When adsorbed Al cluster of size n = 6 on Si(111) whose top Si atoms each carry one H (most favorable adsorption geometry found, cluster unreacted with the surface) is calculated with HSE06+D3(BJ)//r2SCAN+rVV10 (remark: the same calculation in r2SCAN+rVV10 missed its lab check; a larger cell may hold a lower, longer shape; rests on an intact structure that is metastable against reacting with the surface; the heaped form may be barely stable, or a saddle), the mean adsorption energy per atom relative to free atoms (positive = exothermic) is 2.17 eV and the energy cost of dividing into two surface-bound clusters with 4 and 2 atoms is 2.57 eV.

We ran rev-vdW-DF2 on a 3-atom Pt cluster on monolayer MoS2 (lowest form found, unreacted with the surface) (remark: the same calculation in r2SCAN+rVV10 missed its lab check; the program warned about an electronic state) and found that its mean adsorption energy per atom relative to free atoms (positive = exothermic) is 3.62 eV.

When Pt5 cluster on Cu(111) (most favorable adsorption geometry found, cluster unreacted with the surface) is calculated with GGA-PBEsol (remark: the same calculation in r2SCAN+rVV10 missed its lab check; a larger cell may hold a lower, longer shape; the program warned about an electronic state), the mean adsorption energy per atom relative to free atoms (positive = exothermic) is 5.57 eV.

We ran HSE06+D3(BJ)//r2SCAN+rVV10 on Al_4 cluster on monolayer WSe2 (most favorable adsorption geometry found, cluster unreacted with the surface) (remark: the same calculation in r2SCAN+rVV10 missed its lab check) and found that its mean adsorption energy per atom relative to free atoms (positive = exothermic) is 2.11 eV and its energy cost of dividing into two surface-bound clusters with 2 and 2 atoms is 2.11 eV.

When an adsorbed palladium cluster of 4 atoms on the clean Ti-terminated TiN(111) surface (most favorable adsorption geometry found, cluster unreacted with the surface) is calculated with r2SCAN+rVV10 (remark: this method missed its lab check; a larger cell may hold a lower, longer shape; the slab's magnetism may be an artefact), the mean adsorption energy per atom relative to free atoms (positive = exothermic) is 5.16 eV and the energy cost of dividing into two surface-bound clusters with 2 and 2 atoms is 0.38 eV.